Simulation summary

the (11-20) Hf2ZrN2 surface [R3m] (8.0 Å slab) was studied in HSE12s (remark: doubtful: it includes the strain energy of another functional's geometry), where its surface formation energy equals 2.4 J m⁻². Within GGA-PBEsol, the (100) Nb5W4 surface [I4/mmm] (9.7 Å slab) is found to have a surface formation energy of 3.9 J m⁻². Within r2SCANh, a neutral Ga-on-Al antisite in InGaAl2P4 [I-42m] (40-atom cell) is found to have a theoretical widest gap in the density of states around EF of 2.429 eV and a theoretical HOMO-LUMO gap of 2.429 eV. Within HSE12s, the (100) surface of Ta3Mo [P4/nmm] (9.7 Å film) (remark: doubtful: it includes the strain energy of another functional's geometry) is found to have a surface formation energy of 3.2 J m⁻². Within GGA-PBEsol, WRu3CoSi5 [P4mm] is found to have a mean density of states in a window of roughly ±0.4 eV centred on EF of 0.471 states/eV per atom. Within DFT-LDA, the (010) LaYNiCu surface [Amm2] (5.6 Å slab) (remark: doubtful: it includes the strain energy of another functional's geometry) is found to have a surface formation energy of 1.3 J m⁻². The (11-20) surface of CuCoS2 [R-3m] (8.3 Å film) was studied in HSE06 hybrid DFT, where its CBM depth below vacuum equals 4.9 eV. A neutral B vacancy (site 2 of 5) in LiB6C [Amm2] (64-atom cell) was studied in GGA-PBEsol (remark: doubtful: the moment doesn't fit the electron count, so bands are partly filled on this k-mesh), where its theoretical widest gap in the density of states around EF equals 0.253 eV and its theoretical HOMO-LUMO gap equals 0.000 eV. Ba3NiO4 [R-3c] was studied in BEEF-vdW (remark: doubtful), where its theoretical widest gap in the density of states around EF equals 1.141 eV. Within r2SCAN+D3(BJ), a Bi substitutional on Se (site 3 of 4) in Hf5S4Se4Te2 [Cm] (1 of 8 replaced) is found to have a theoretical HOMO-LUMO gap of 0.000 eV. A Pt substitutional on Co (3-fold site) in Co5B2Si [Fmmm] (1 of 20 replaced) was studied in r2SCAN meta-GGA, where its lattice parameter a equals 7.814 angstrom, its cell length b equals 7.846 angstrom, its c-axis lattice parameter equals 9.867 angstrom, its ⟨d⟩ from the doped site to its 3 NNs equals 2.253 angstrom and its volume change per atom equals 2.278 %. B substituting for C (site 2 of 3) in Mo4C3Si [Pmm2] (16.7% B) was studied in GGA-PBEsol, where its mean density of states in a window of roughly ±0.4 eV centred on EF equals 0.440 states/eV per atom. the (10-10) β-calcium nitride surface (3.5 Å slab) was studied in GGA-PBEsol, where its surface formation energy equals 0.7 J m⁻². Within PET-MAD-S 1.6 (machine-learned potential), a Ge substitutional on Bi (site 2 of 2) in rhombohedral barium bismuthate [R-3] (1 of 6 replaced) is found to have a substitutional energy of -1.4 eV. Within r2SCAN meta-GGA, Y3Au2Al3 [P31m] is found to have a mean density of states in a window of roughly ±0.4 eV centred on EF of 0.582 states/eV per atom. the (100) Nb2Si surface [I4/mcm] (9.2 Å slab) was studied in GGA-PBEsol, where its surface formation energy equals 3.1 J m⁻². Within GGA-PBEsol, the (100) surface of YMn2Si2 [I4/mmm] (5.8 Å film) is found to have a surface formation energy of 2.3 J m⁻². the (110) Ba5Sr4Mg surface [P4/mmm] (9.2 Å slab) was studied in GGA-PBEsol (remark: doubtful), where its mean density of states in a window of roughly ±0.2 eV centred on EF equals 1.541 states/eV per atom. Ba2TaN3 [C2/c] was studied in HSE12s, where its theoretical minimum vertical band gap equals 3.045 eV. Within GGA-PBEsol, the (100) Ni2SnSb surface [Pmmn] (11.9 Å slab) is found to have a surface formation energy of 1.3 J m⁻². Within revM06, a F substitutional on N (site 1 of 2) in beta-NaFeO2-type zinc germanium nitride (1 of 16 replaced) is found to have a theoretical widest gap in the density of states around EF of 4.901 eV and a theoretical HOMO-LUMO gap of 4.901 eV. As measured, undoped ZnGeN2 (Pna21) has a band gap of 3.3 eV (approximate value). Within AM05, a Hg substitutional on Cu in MgCu2GeTe4 [I-42m] (1 of 10 replaced) (remark: doubtful: it includes the strain energy of another functional's geometry) is found to have a substitutional energy of 0.2 eV. Within GGA-PBEsol, the (010) MgCoGa2 surface [P21/c] (7.1 Å slab) (remark: doubtful: the average over energy may be far from the value at the Fermi level itself, and can even change the other way) is found to have a mean density of states in a window of roughly ±0.2 eV centred on EF of 0.649 states/eV per atom. Cu2ZnBr4 [I-42m] was studied in MACE-MPA-0 (machine-learned potential), where its formation enthalpy equals -0.7 eV atom⁻¹.